Computed values

intermetallic Mg₂PdSn₂, thin film exposing the (101) face, ≈9-Å-thick layer with the outermost Mg substituted by In, indices in the ordered crystal's lattice basis | DFT-PBEsol | ⟨dNN⟩ 2.719 Å | thickness between the outermost atoms 9.289 Å | nearest-neighbour distance from a substitution site to the rest of the slab 2.973 Å
rhenium chromium oxide (ReCr₂O₆) (space group #136), (100) facet, 4.5 Å slab | DFT (r2SCAN) | ⟨dNN⟩ 1.830 Å | film thickness (nucleus to nucleus) 4.050 Å | minimum interatomic distance 1.803 Å